Relaxed structures from a DFT study of these cases:
- bulk wurtzite Al0.67Sc0.33N; ordered alloy with zigzag chains of the rarer cation, stress-free
- bulk rock-salt TiN; stress-free
- bulk bcc W; stress-free
- a shorted capacitor of wurtzite Al0.67Sc0.33N (0001) on Ti-ended TiN(111) and under W(110); 8 cation planes thick, ordered alloy with zigzag chains of the rarer cation, rock-salt TiN and bcc W strained to fit the film, abrupt single-domain model

They can include metastable forms, forms that only their symmetry keeps from distorting, and reference structures, such as a clean host or a free molecule. Many lattices were held, and may come from another functional. Learned potentials proposed many of the starting structures, and made any amorphous part.

A periodic stack of film and electrode (48 Al, 108 N, 24 Sc, 48 Ti and 60 W atoms), relaxed in r2SCAN+rVV10 with its third lattice vector free:
288
Lattice="5.6364 0 0 -2.8182 14.7152 0 -2.0343 -6.1902 41.314" pbc="T T T"
N 2.963 1.843 1.732
N 0.147 3.068 1.731
N 0.145 6.747 1.731
N 2.964 7.971 1.729
N 2.958 11.65 1.735
N 0.142 12.88 1.735
N 2.681 4.907 2.049
N -0.14 0.002 2.055
N -0.14 9.813 2.054
Sc 1.982 0.005 2.232
Sc -0.835 4.907 2.229
Sc 1.982 9.81 2.231
Al 4.71 1.694 2.424
Al 1.893 3.218 2.424
Al 1.893 6.597 2.422
Al -0.926 8.12 2.424
Al -0.93 11.504 2.425
Al 1.889 13.026 2.426
N 4.624 1.8 4.28
N 1.807 3.106 4.281
N 1.808 6.703 4.278
N -1.01 8.009 4.279
N -1.012 11.611 4.281
N 1.806 12.916 4.281
N 2.069 0 4.4
N -0.749 4.905 4.4
N 2.071 9.809 4.401
Sc -0.025 0 4.759
Sc 2.794 4.905 4.76
Sc -0.025 9.811 4.756
Al 2.851 1.667 4.895
Al 0.033 3.235 4.894
Al 0.035 6.573 4.894
Al 2.853 8.139 4.893
Al 2.851 11.48 4.895
Al 0.033 13.047 4.896
N 2.918 1.77 6.767
N 0.1 3.129 6.766
N 0.105 6.677 6.766
N 2.923 8.032 6.764
N -2.716 11.586 6.765
N 0.102 12.941 6.768
N -0.122 -0.002 6.918
N 2.697 4.902 6.922
N -0.122 9.81 6.914
Sc 1.952 -0.004 7.319
Sc -0.862 4.905 7.315
Sc 1.957 9.809 7.306
Al 4.703 1.672 7.371
Al 1.885 3.227 7.369
Al 1.889 6.58 7.374
Al -0.929 8.135 7.368
Al -0.931 11.484 7.371
Al 1.887 13.04 7.375
N -1.012 1.77 9.249
N 1.806 3.121 9.247
N -1.004 8.031 9.245
N -1.005 11.583 9.248
N 1.815 6.68 9.253
N 1.813 12.934 9.256
N 2.043 9.807 9.435
N 2.032 -0.009 9.458
N -0.781 4.902 9.453
Sc -0.056 -0.004 9.821
Sc 2.764 4.897 9.805
Sc -0.041 9.808 9.802
Al 2.845 1.677 9.868
Al 0.028 3.213 9.867
Al 0.033 6.589 9.867
Al 2.855 8.13 9.869
Al -2.783 11.484 9.872
Al 0.032 13.022 9.876
N 2.918 1.775 11.74
N 0.101 3.11 11.739
N 0.113 6.692 11.74
N 2.935 8.035 11.743
N -2.703 11.577 11.748
N 0.109 12.916 11.751
N 2.69 4.892 11.946
N -0.111 9.808 11.932
N -0.135 -0.005 11.969
Sc 1.973 -0.012 12.286
Sc -0.843 4.903 12.27
Sc 1.967 9.806 12.318
Al 4.703 -1.706 12.373
Al -0.951 1.688 12.376
Al 1.872 3.205 12.368
Al 1.893 6.591 12.351
Al -0.923 8.135 12.368
Al -0.928 11.475 12.381
N 4.629 -1.815 14.241
N 1.78 3.097 14.24
N 1.828 6.691 14.215
N -0.991 8.042 14.24
N -1.048 1.801 14.25
N -1.002 11.566 14.258
N 2.052 -0.021 14.423
N -0.757 4.907 14.407
N 2.047 9.808 14.477
Sc -0.063 -0.002 14.715
Sc 2.776 4.887 14.719
Al 0.055 6.588 14.831
Sc -0.038 9.802 14.847
Al 2.857 -1.699 14.866
Al 2.816 1.67 14.884
Al 0.013 3.22 14.87
Al 2.865 8.114 14.866
Al -2.772 11.492 14.898
N 2.934 -1.81 16.737
N 0.161 6.687 16.694
N -2.672 7.988 16.729
N -0.204 0.001 16.79
N 2.852 1.776 16.778
N 0.07 3.112 16.769
N 2.707 4.873 16.823
N -2.673 11.617 16.79
N -0.114 9.795 17.018
Sc 1.884 -0.043 17.311
Al -0.992 1.635 17.344
Sc -0.855 4.937 17.265
Sc 2.013 9.779 17.337
Al -0.931 -1.645 17.368
Al 1.854 3.274 17.387
Al 1.943 6.516 17.36
Al -0.892 8.093 17.384
Al -0.891 11.484 17.427
W -0.279 9.75 19.741
W 0.648 -2.495 19.927
W 3.469 -2.433 19.932
W -1.125 -0.023 19.873
W 2.646 2.334 19.939
W -0.178 2.45 19.936
W -2.194 4.901 19.949
W 0.696 4.922 20.019
W -1.237 7.324 20.003
W 1.57 7.373 20.003
W 1.66 -0.073 20.088
W -3.094 9.758 20.091
W -0.262 -1.265 22.16
W 2.587 -1.268 22.175
W 0.695 1.205 22.172
W 3.539 1.201 22.167
W -1.191 3.646 22.158
W 1.64 3.648 22.171
W -0.267 6.09 22.191
W 2.566 6.094 22.197
W -2.13 8.556 22.196
W 0.653 8.556 22.188
W -1.187 11.004 22.15
W 1.585 11.002 22.158
W 0.687 -2.485 24.402
W 3.507 -2.483 24.422
W -1.178 -0.027 24.414
W 1.637 -0.027 24.418
W -0.24 2.43 24.417
W 2.58 2.425 24.415
W -2.13 4.876 24.425
W 0.689 4.876 24.424
W -1.204 7.326 24.439
W 1.611 7.33 24.428
W -3.087 9.782 24.424
W -0.269 9.782 24.424
W -1.201 -3.697 26.657
W 1.614 -3.697 26.659
W 2.574 -1.251 26.653
W -0.244 -1.25 26.657
W -2.109 1.198 26.655
W 0.711 1.196 26.655
W -1.175 3.648 26.656
W 1.642 3.651 26.656
W -3.085 6.104 26.664
W -0.268 6.105 26.663
W -2.158 8.562 26.668
W 0.662 8.56 26.67
W 0.672 -2.467 28.901
W 3.491 -2.466 28.902
W -1.125 -0.038 28.895
W 1.693 -0.038 28.897
W -0.171 2.397 28.888
W 2.647 2.396 28.887
W -2.157 4.867 28.915
W 0.661 4.867 28.916
W -1.249 7.351 28.925
W 1.567 7.353 28.923
W -3.145 9.81 28.901
W -0.325 9.811 28.898
Ti -1.572 -3.772 31.239
Ti 1.248 -3.771 31.237
Ti -0.262 -1.299 31.228
Ti 2.555 -1.299 31.232
Ti -1.775 1.173 31.247
Ti 1.041 1.172 31.247
Ti -0.373 3.629 31.3
Ti 2.444 3.632 31.298
Ti -1.664 6.054 31.322
Ti 1.156 6.055 31.321
Ti -2.968 8.486 31.283
Ti -0.15 8.486 31.281
N -0.225 -2.941 32.456
N 2.594 -2.941 32.455
N -1.7 -0.481 32.461
N 1.116 -0.481 32.462
N -0.343 1.975 32.489
N 2.475 1.974 32.489
N -1.738 4.419 32.528
N 1.081 4.421 32.528
N -3.069 6.867 32.518
N -0.25 6.867 32.52
N -1.606 9.317 32.473
N 1.211 9.315 32.473
Ti -0.237 -4.575 33.718
Ti 2.581 -4.573 33.721
Ti -1.672 -2.121 33.697
Ti 1.15 -2.124 33.701
Ti -0.302 0.329 33.703
Ti 2.516 0.327 33.701
Ti -1.728 2.779 33.732
Ti 1.087 2.781 33.727
Ti -1.662 7.698 33.743
Ti 1.16 7.698 33.748
Ti -3.113 5.24 33.758
Ti -0.295 5.237 33.757
N -1.655 -3.747 35.003
N 1.161 -3.749 35.009
N -0.266 -1.3 35.001
N 2.552 -1.298 34.984
N -1.706 1.149 35.012
N 1.115 1.151 35.007
N -3.124 3.603 35.034
N -0.306 3.605 35.019
N -1.696 6.062 35.039
N 1.12 6.06 35.044
N -3.073 8.519 35.018
N -0.255 8.516 35.033
Ti -1.659 -5.38 36.307
Ti 1.144 -5.387 36.306
Ti -0.261 -2.935 36.285
Ti 2.564 -2.92 36.29
Ti -1.688 -0.49 36.29
Ti 1.147 -0.484 36.292
Ti -3.11 1.964 36.299
Ti -0.284 1.979 36.305
Ti -1.69 4.423 36.323
Ti 1.113 4.414 36.322
Ti -3.09 6.894 36.32
Ti -0.28 6.881 36.315
N 2.545 -4.559 37.515
N -1.686 -2.125 37.538
N 1.145 -2.086 37.519
N -0.283 0.334 37.509
N -1.695 2.817 37.533
N -3.113 5.249 37.528
N 1.133 7.732 37.539
N -0.245 -4.567 37.558
N 2.563 0.328 37.553
N 1.111 2.776 37.557
N -0.267 5.24 37.57
N -1.698 7.693 37.563
Ti -1.686 -3.769 38.726
Ti 1.15 -3.676 38.73
Ti -0.284 -1.292 38.701
Ti 1.124 1.126 38.72
Ti -1.677 1.219 38.727
Ti -3.114 3.614 38.716
Ti -1.698 6.037 38.739
Ti 1.138 6.133 38.743
Ti -0.286 8.53 38.718
Ti 2.558 -1.299 38.783
Ti -0.275 3.607 38.798
Ti -3.084 8.519 38.801
N -0.302 -3.072 40.35
N -3.126 1.83 40.35
N 2.518 -4.398 40.375
N -0.307 0.501 40.371
N -3.127 5.41 40.383
N -0.31 6.74 40.359
N -2.867 -1.282 41.003
N -0.054 3.62 41.007
N -2.87 8.531 41.008
Al 0.768 -4.522 41.2
Al -2.055 -2.947 41.2
Sc 0.704 -1.278 41.207
Al -2.054 0.381 41.2
Al 0.758 1.953 41.198
Sc -2.121 3.625 41.214
Al 0.761 5.285 41.205
Al -2.061 6.864 41.207
Sc 0.7 8.533 41.216

A periodic stack of film and electrode (48 Al, 108 N, 24 Sc, 48 Ti and 60 W atoms), relaxed in r2SCAN+rVV10 with its third lattice vector free:
288
Lattice="5.6364 0 0 -2.8182 14.7152 0 1.0903 -6.5623 41.4377" pbc="T T T"
N 3.044 1.854 1.695
N 0.214 3.047 1.729
N 0.179 6.689 1.823
N 2.937 8.029 1.759
N 2.875 11.49 1.787
N 0.035 12.9 1.773
N 5.51 -0.058 1.927
N 2.731 4.915 2.036
N -0.112 9.812 1.993
Sc 1.978 0.031 2.21
Sc -0.79 4.876 2.252
Al 4.777 1.647 2.371
Al 1.961 3.219 2.398
Al 1.931 6.586 2.439
Al -0.906 8.12 2.385
Sc 1.941 9.753 2.424
Al -0.972 11.463 2.419
Al 1.847 12.99 2.354
N 4.669 1.76 4.239
N 1.803 12.9 4.235
N 1.852 3.091 4.254
N 1.845 6.688 4.299
N -1 8.014 4.266
N -1.027 11.576 4.284
N 2.07 -0.005 4.379
N -0.721 4.882 4.424
N 2.04 9.786 4.531
Sc 5.621 -0.035 4.753
Sc 2.822 4.887 4.757
Sc -0.063 9.799 4.837
Al 2.888 1.651 4.864
Al 0.073 3.203 4.868
Al 0.057 6.569 4.875
Al 2.877 8.108 4.929
Al 2.84 11.485 4.904
Al 0.031 13.031 4.854
N 2.955 1.76 6.737
N 0.139 3.104 6.741
N 0.115 12.933 6.736
N 0.128 6.676 6.754
N 2.953 8.014 6.789
N 2.932 11.59 6.77
N 5.533 -0.016 6.9
N 2.723 4.889 6.912
N -0.122 9.804 6.963
Sc 1.975 -0.006 7.29
Sc -0.83 4.886 7.278
Sc 1.977 9.799 7.288
Al 4.734 1.66 7.351
Al 1.919 3.212 7.351
Al 1.91 6.559 7.366
Al -0.908 8.112 7.392
Al -0.923 11.494 7.374
Al 1.894 13.038 7.363
N 4.657 1.764 9.231
N 1.84 3.116 9.23
N 1.838 6.664 9.244
N -0.991 11.592 9.246
N 1.824 12.937 9.239
N -0.979 8.017 9.261
N 2.057 -0.004 9.426
N -0.751 4.891 9.42
N 2.06 9.802 9.431
Sc -0.025 -0.008 9.803
Al 2.877 1.673 9.849
Al 0.061 3.212 9.847
Sc 2.802 4.89 9.793
Sc -0.028 9.808 9.787
Al 0.059 6.568 9.859
Al 2.871 8.117 9.855
Al 2.864 11.489 9.852
Al 0.049 13.034 9.858
N 2.945 -1.782 11.73
N 2.953 1.774 11.723
N 0.135 3.115 11.722
N 0.132 6.671 11.732
N 2.947 8.021 11.728
N 2.943 11.587 11.725
N 5.536 -0.007 11.949
N 2.723 4.895 11.945
N -0.103 9.806 11.939
Sc 1.998 -0.002 12.287
Sc -0.817 4.894 12.288
Al -0.913 8.112 12.348
Sc 1.995 9.803 12.276
Al -0.918 11.496 12.349
Al 4.719 -1.697 12.356
Al 4.725 1.685 12.352
Al 1.908 3.206 12.352
Al 1.908 6.586 12.353
N 4.636 -1.804 14.225
N 4.639 1.794 14.222
N 1.821 3.1 14.222
N 1.825 6.696 14.223
N -0.994 8.008 14.22
N -0.999 11.605 14.221
N 2.079 -0.003 14.434
N -0.736 4.9 14.44
N 2.08 9.805 14.427
Sc -0.034 -0.005 14.72
Sc 2.786 4.899 14.721
Sc -0.032 9.809 14.716
Al 2.871 -1.691 14.862
Al 2.874 1.681 14.863
Al 0.056 3.211 14.862
Al 0.058 6.59 14.859
Al 2.876 8.12 14.857
Al 2.872 11.491 14.859
N 2.941 -1.806 16.748
N 2.945 1.803 16.748
N 0.127 3.093 16.746
N 0.13 6.714 16.744
N 2.947 8.004 16.744
N 2.942 11.613 16.744
N 5.47 -0.003 16.809
N 2.651 4.903 16.811
N -0.166 9.815 16.808
Al 4.723 -1.651 17.343
Sc 1.934 -0.002 17.294
Al 4.725 1.644 17.344
Al 1.907 3.253 17.342
Sc -0.878 4.904 17.28
Al 1.909 6.554 17.338
Al -0.909 8.165 17.336
Sc 1.935 9.809 17.29
Al -0.916 11.46 17.345
Ti 1.982 4.898 19.85
Ti 0.513 -2.465 19.913
Ti 3.343 -2.42 19.913
Ti 4.789 -0.005 19.874
Ti 3.326 2.429 19.895
Ti 0.522 2.477 19.896
Ti 0.522 7.344 19.89
Ti 3.352 7.391 19.892
Ti -0.832 9.813 19.866
Ti 1.939 0.001 20.081
Ti -0.866 4.905 20.06
Ti 1.956 9.822 20.075
N 4.752 -1.622 21.136
N 0.511 0.837 21.138
N 3.363 0.821 21.139
N 1.937 3.274 21.116
N 4.747 3.254 21.129
N 0.566 5.724 21.117
N 3.348 5.74 21.117
N -0.865 8.187 21.116
N 1.945 8.167 21.129
N 3.382 10.639 21.138
N 0.528 10.655 21.138
N 1.927 -1.643 21.151
Ti 1.954 6.548 22.347
Ti 1.949 -3.259 22.379
Ti 4.768 -3.25 22.387
Ti 0.514 -0.81 22.391
Ti 3.348 -0.812 22.392
Ti 1.927 1.646 22.38
Ti 4.745 1.639 22.37
Ti 0.536 4.087 22.363
Ti 3.338 4.089 22.361
Ti -0.863 6.555 22.356
Ti 0.541 9.003 22.368
Ti 3.375 9.002 22.37
N -0.875 4.913 23.641
N 1.943 4.912 23.646
N 0.56 7.371 23.649
N 3.378 7.37 23.649
N 0.533 -2.437 23.688
N 3.352 -2.438 23.687
N 1.917 0.012 23.681
N 4.735 0.012 23.686
N 0.507 2.46 23.665
N 3.325 2.461 23.665
N -0.852 9.826 23.671
N 1.967 9.827 23.665
Ti 1.904 3.286 24.949
Ti 4.723 3.285 24.947
Ti 0.535 5.736 24.922
Ti 3.354 5.737 24.921
Ti -0.836 8.195 24.941
Ti 1.983 8.196 24.939
Ti 1.938 -1.613 24.983
Ti 4.757 -1.614 24.987
Ti 0.496 0.838 24.973
Ti 3.314 0.839 24.972
Ti 0.57 10.648 24.973
Ti 3.387 10.648 24.974
N -0.845 6.558 26.147
N 1.974 6.558 26.147
N 1.981 -3.259 26.209
N 4.799 -3.26 26.21
N 0.503 -0.801 26.223
N 3.321 -0.799 26.222
N 1.866 1.66 26.215
N 4.684 1.661 26.214
N 0.483 4.112 26.178
N 3.3 4.111 26.177
N 0.606 9.004 26.175
N 3.422 9.004 26.176
Ti 0.561 -2.449 27.446
Ti 3.377 -2.446 27.446
Ti 4.679 0.027 27.446
Ti 0.4 2.489 27.419
Ti 3.218 2.488 27.419
Ti -0.94 4.932 27.368
Ti 1.88 4.933 27.368
Ti 0.601 7.35 27.366
Ti 3.42 7.35 27.371
Ti -0.763 9.799 27.422
Ti 2.055 9.799 27.426
Ti 1.86 0.027 27.451
W 1.531 -3.693 29.794
W 4.347 -3.69 29.796
W 2.541 -1.261 29.787
W 5.361 -1.264 29.788
W 0.734 1.171 29.788
W 3.555 1.168 29.785
W 1.684 3.615 29.773
W 4.499 3.617 29.769
W -0.219 6.094 29.756
W 2.596 6.093 29.754
W 0.616 8.58 29.794
W 3.428 8.581 29.799
W 2.527 -4.937 32.03
W 5.351 -4.939 32.024
W 0.66 -2.485 32.039
W 3.478 -2.493 32.035
W 1.631 -0.045 32.031
W 4.441 -0.044 32.035
W -0.233 2.403 32.022
W 2.585 2.409 32.016
W 0.699 4.863 32.015
W 3.522 4.861 32.019
W -1.211 7.317 32.019
W 1.607 7.319 32.029
W 1.634 3.639 34.249
W 1.604 -3.727 34.283
W 4.415 -3.718 34.269
W 2.552 -1.269 34.291
W 5.377 -1.267 34.274
W 0.689 1.185 34.266
W 3.507 1.174 34.267
W 4.448 3.635 34.265
W -0.259 6.086 34.253
W 2.56 6.089 34.252
W 0.667 8.534 34.257
W 3.489 8.538 34.258
W 2.538 -4.95 36.539
W 5.324 -4.946 36.481
W 0.665 -2.508 36.544
W 3.493 -2.498 36.539
W 1.616 -0.056 36.527
W 4.461 -0.043 36.532
W -0.237 2.413 36.513
W 2.574 2.406 36.49
W 0.718 4.868 36.486
W 3.546 4.86 36.5
W -1.209 7.303 36.482
W 1.601 7.314 36.465
W 6.158 -6.054 38.592
W 3.479 1.152 38.631
W 1.815 3.597 38.612
W 1.638 -3.752 38.73
W 2.548 -1.205 38.71
W -0.186 5.996 38.668
W 4.325 -3.763 38.826
W 5.479 -1.337 38.775
W 0.56 1.23 38.84
W 4.482 3.645 38.786
W 2.601 6.187 38.803
W 0.535 8.385 38.84
N 5.806 -4.682 40.391
N 2.932 -3.431 40.565
N 2.941 0.102 40.598
N -0.119 5.063 40.64
N 3.133 3.188 40.672
N 2.774 6.244 40.841
N 0.176 1.442 40.88
N 0.375 8.21 41.042
N 0.323 -1.639 41.161
Sc 3.894 8.035 41.16
Al 4.001 -4.864 41.297
Al 1.167 -3.291 41.33
Sc 3.918 -1.65 41.299
Al 3.984 1.548 41.332
Sc 1.017 3.291 41.257
Al 1.017 6.461 41.328
Al 1.192 -0.01 41.388
Al 3.82 4.842 41.362
